tetragonal AuIrSc4 in P4/mmm, #123 by PET-OMat-S (machine-learned potential) (remark: without LO-TO splitting) -> highest phonon wavenumber at q = 0 (without LO–TO splitting) 261 cm^-1
tetragonal C3N3TaTi5 in P4mm, #99 by DFT-PBEsol (remark: without LO-TO splitting) -> highest phonon wavenumber at q = 0 (without LO–TO splitting) 677 cm^-1
Sr2SiF8 in C2/m by DFT (LDA) (remark: without LO-TO splitting) -> highest phonon wavenumber at q = 0 (without LO–TO splitting) 826 cm^-1
Se2Br in C2/m, on the lattice of Se2Cl by r2SCAN+D3(BJ) (remark: without LO-TO splitting) -> highest phonon wavenumber at q = 0 (without LO–TO splitting) 269 cm^-1
cubic Ba2NbO6Sn in Fm-3m, #225 by MACE-MPA-0 (machine-learned potential) (remark: without LO-TO splitting) -> highest phonon wavenumber at q = 0 (without LO–TO splitting) 408 cm^-1
hexagonal AsBrTe in P63mc, #186 by MACE-MPA-0+D3(BJ) (machine-learned potential) (remark: without LO-TO splitting) -> highest phonon wavenumber at q = 0 (without LO–TO splitting) 236 cm^-1
CaAgZnSi2 in I-4m2 by HSEsol (remark: without LO-TO splitting) -> highest phonon wavenumber at q = 0 (without LO–TO splitting) 474 cm^-1
LaLuCu2O2S2 in P4mm by DFT-r2SCAN (remark: without LO-TO splitting) -> highest phonon wavenumber at q = 0 (without LO–TO splitting) 516 cm^-1
rhombohedral Pb3Se4Sn in R-3m, #166, -2% isotropic strain within the (0001) plane by DFT-PBEsol (remark: without LO-TO splitting) -> highest phonon wavenumber at q = 0 (without LO–TO splitting) 161 cm^-1
orthorhombic MoSi2Ti3 in Fmm2, #42, +1% axial strain in the [010] direction by DFT-r2SCAN (remark: without LO-TO splitting) -> highest phonon wavenumber at q = 0 (without LO–TO splitting) 461 cm^-1
rhombohedral BrCl2K in R-3m, #166, lattice parameters set to RbBrCl2 values by DFT-PBEsol (remark: without LO-TO splitting) -> highest phonon wavenumber at q = 0 (without LO–TO splitting) 273 cm^-1
cubic AlCaMgZn in F-43m, #216, at p = 1.5 GPa by DFT-PBEsol (remark: without LO-TO splitting) -> highest phonon wavenumber at q = 0 (without LO–TO splitting) 268 cm^-1
Li2OsCl6 in R-3 by r2SCAN+D3(BJ) (remark: doubtful: the run may have ended in a false, metastable or unconverged electronic or spin state; without LO-TO splitting) -> highest phonon wavenumber at q = 0 (without LO–TO splitting) 366 cm^-1
Mg3Ti2 in R-3m by SevenNet-l3i5 (machine-learned potential) (remark: without LO-TO splitting) -> highest phonon wavenumber at q = 0 (without LO–TO splitting) 246 cm^-1
tetragonal NiPd2 in I4/mmm, #139, [001] axis strained by +3%, remaining dimensions unchanged by DFT-r2SCAN (remark: without LO-TO splitting) -> highest phonon wavenumber at q = 0 (without LO–TO splitting) 221 cm^-1
InTe-II, +2.4% isotropic strain within the (111) plane by DFT-PBEsol (remark: without LO-TO splitting) -> highest phonon wavenumber at q = 0 (without LO–TO splitting) 86 cm^-1